DFT results

According to LDA, GaHf<sub>4</sub>O<sub>8</sub> (space group #216) ((001)-plane biaxial strain: -1.5%, cell clamped out of plane) has a N(E) within ~0.4 eV of E<sub>F</sub> of 0.217 states/eV per atom.
At the optB88-vdW+SOC level, CoMg<sub>5</sub>S<sub>6</sub> (space group #12) shows a N(E) within ~0.4 eV of E<sub>F</sub> of 0.468 states/eV per atom, a largest on-site spin moment of 2.222 Bohr magnetons and a highest atom-resolved orbital moment m<sub>L</sub> in absolute value of 0.243 Bohr magnetons.
At the HSE06 level, Sc<sub>4</sub>SbTe<sub>3</sub> (space group #13) shows a N(E) within ~0.4 eV of E<sub>F</sub> of 0.490 states/eV per atom.
At the PBEsol level, PuGe<sub>2</sub> (space group #15) (remark: doubtful: the cell's symmetry or starting geometry may have kept it from a lower structure) shows a N(E) within ~0.4 eV of E<sub>F</sub> of 2.082 states/eV per atom.
According to N12, σ-AlTa<sub>2</sub> (space group #136) (+1.2% (110) biaxial strain) has a N(E) within ~0.4 eV of E<sub>F</sub> of 0.661 states/eV per atom.
At the rev-vdW-DF2 level, ordered Ni<sub>5</sub>Sn<sub>0.5</sub>Si<sub>0.5</sub>Se<sub>2</sub> (space group #65) (uniaxial strain ∥ [001]: -0.8%) shows a N(E) within ~0.4 eV of E<sub>F</sub> of 0.610 states/eV per atom, a strain energy E<sub>s</sub> of 0.345 meV atom⁻¹ and a longitudinal stress in uniaxial tension (+) or compression (−) of -1.038 GPa.
According to PBEsol, In<sub>3</sub>Y<sub>9</sub>O<sub>2</sub> (space group #164) (+3.6% shear deformation between [11-20] and [1-100]) has a N(E) within ~0.4 eV of E<sub>F</sub> of 0.771 states/eV per atom, a strain energy E<sub>s</sub> of 4.134 meV atom⁻¹ and a shear stress τ of 1.583 GPa.
At the AM05 level, La<sub>2</sub>SbSe (space group #123) shows a N(E) within ~0.4 eV of E<sub>F</sub> of 0.452 states/eV per atom.
At the HSE06 level, alpha-V<sub>3</sub>S shows a N(E) within ~0.4 eV of E<sub>F</sub> of 0.503 states/eV per atom.
At the HISS level, NiPd<sub>2</sub>Fe<sub>8</sub>Mn (space group #25) (uniaxial strain ∥ [001]: +2.4%) shows a N(E) within ~0.4 eV of E<sub>F</sub> of 0.329 states/eV per atom, a near-E<sub>F</sub> spin polarization of -48.69 % and a largest on-site spin moment of 3.804 Bohr magnetons.
According to PBEsol, PdPtBi2O8 (space group P2/m) (on the lattice of NiPtBi2O8) (remark: doubtful: the average over energy may be far from the value at the Fermi level itself, and can even change the other way) has a N(E) within ~0.4 eV of E<sub>F</sub> of 0.365 states/eV per atom.
At the BEEF-vdW level, Cr<sub>3</sub>Te<sub>4</sub> (space group #148) shows a N(E) within ~0.4 eV of E<sub>F</sub> of 0.640 states/eV per atom.
At the PBEsol level, ordered Sr<sub>0.5</sub>Ca<sub>0.5</sub>Co<sub>2</sub>Al<sub>2</sub>N<sub>4</sub> (space group #1) shows a N(E) within ~0.4 eV of E<sub>F</sub> of 0.501 states/eV per atom, a near-E<sub>F</sub> spin polarization of -13.41 % and a largest on-site spin moment of 0.684 Bohr magnetons.
At the HSE06 level, In<sub>8</sub>AuAg<sub>3</sub> (space group #72) shows a N(E) within ~0.4 eV of E<sub>F</sub> of 0.316 states/eV per atom.
At the r2SCAN level, Ti4Ir3 (space group R-3) shows a N(E) within ~0.4 eV of E<sub>F</sub> of 0.966 states/eV per atom.
At the r2SCAN-L level, Ba3Ta2CrO9 (space group P-3m1) (+1% uniaxial strain along [0001]) shows a N(E) within ~0.4 eV of E<sub>F</sub> of 0.151 states/eV per atom, a near-E<sub>F</sub> spin polarization of -69.54 % and a largest on-site spin moment of 2.364 Bohr magnetons.
At the LDA level, BiAg<sub>2</sub>SbSe<sub>4</sub> (space group #67) shows a N(E) within ~0.4 eV of E<sub>F</sub> of 0.208 states/eV per atom.
According to PBEsol, In<sub>11</sub>Nb<sub>5</sub> (space group #99) has a N(E) within ~0.4 eV of E<sub>F</sub> of 0.546 states/eV per atom.
At the r2SCAN level, CuSrF<sub>4</sub> (space group #63) shows a N(E) within ~0.4 eV of E<sub>F</sub> of 0.320 states/eV per atom.
According to PBEsol, FeMnCsCl<sub>6</sub> (space group #163) (remark: not the ground state) has a N(E) within ~0.4 eV of E<sub>F</sub> of 0.697 states/eV per atom, a near-E<sub>F</sub> spin polarization of -17.42 %, a largest on-site spin moment of 4.159 Bohr magnetons and a configurational energy (P312 ordering taken as zero) of -0.029 meV atom⁻¹.
At the PBEsol level, BiBa<sub>4</sub>O<sub>6</sub> (space group #167) (-1.2% (10-10) biaxial strain) shows a N(E) within ~0.4 eV of E<sub>F</sub> of 0.235 states/eV per atom, a strain energy E<sub>s</sub> of 2.375 meV atom⁻¹ and a mean biaxial stress (tension positive) of -1.757 GPa.
At the PBEsol level, Pd<sub>12</sub>VTa<sub>2</sub> (space group #87) shows a N(E) within ~0.4 eV of E<sub>F</sub> of 0.872 states/eV per atom.
At the N12 level, Al<sub>2</sub>GaCo<sub>3</sub> (space group #123) shows a N(E) within ~0.4 eV of E<sub>F</sub> of 0.546 states/eV per atom.
At the HSE12s level, FeCu12In3 (space group P4/mmm) (remark: doubtful: the run may have ended in a false, metastable or unconverged electronic or spin state) shows a N(E) within ~0.4 eV of E<sub>F</sub> of 0.252 states/eV per atom, a near-E<sub>F</sub> spin polarization of -11.55 % and a largest on-site spin moment of 3.184 Bohr magnetons.